First-principles data

DFT-r2SCAN predicts that Gd₂HgO₄ (C2/m) has a conduction-band effective mass of 1.30 mₑ.
DFT-r2SCAN predicts that SrAu₄Zn₂Al (R3̄m) has a magnitude of e²qQ/h at the Zn site of 12.0 MHz, a highest nuclear quadrupole resonance frequency of zinc of 3.60 MHz, a main component Vzz of the EFG tensor at Al of 0.85 ×10²¹ V/m², a ηQ(Al) of 0.00, a magnitude of e²qQ/h at the Al site of 3.01 MHz and a highest nuclear quadrupole resonance frequency of aluminum of 0.902 MHz.
r²SCAN+rVV10 predicts that KNa₂BS₃ (Pmmn) has an E_f of -1.1 eV per atom.
DFT-r2SCAN predicts that NiRh2Zn8 (Immm) has a theoretical density of 8.72 g/cc.
r²SCAN+SOC gives Fr₅AuH₄ (Immm) a SOC-induced valence-band spin splitting of 0.00 meV, a valence-band spin-splitting coefficient α of 0.00 eV Å, a spin splitting ΔCB of 0.00 meV and a linear spin-splitting coefficient of the conduction band of 0.00 eV Å.
DFT-r2SCAN gives La₃Rh₇Sn₂ (R3̄m) an E_f of -0.7 eV per atom.
DFT-r2SCAN predicts that CsNaCd₃O₄ (Cm) has an E_f of -1.3 eV per atom.
DFT-r2SCAN gives CaMgTe2 (R-3m) a r2SCAN-calculated gap in the absence of spin-orbit effects of 2.19 eV.
DFT-r2SCAN predicts that BiZnF5 (C2/c) has an effective electron mass in the c direction of 0.44 mₑ, an effective mass of electrons normal to the (100) plane of 0.87 mₑ and an electron m* (∥ b) of 1.0 mₑ.
DFT-r2SCAN gives Cs₂NpO₂F₄ (C2/m) an electron DOS effective mass of 18 mₑ, a Nc at 300 K of 1.9e+21 cm⁻³, a splitting between the lowest CB and the next like-spin CB of 0.08 eV, an exchange splitting between the conduction band minima of the two spin channels of 0.20 eV, a density of states effective mass of holes of 26 mₑ and an effective density of states at the valence band edge at 300 K of 3.4e+21 cm⁻³.
r²SCAN+SOC predicts that CaMn₂Si₂ (I4/mmm) has an anisotropy constant K of 0.42 MJ/m³ and a MCA energy of 0.12 meV per magnetic atom.
DFT-r2SCAN gives V₅SiB₂ T2 phase a bulk modulus K of 240 GPa.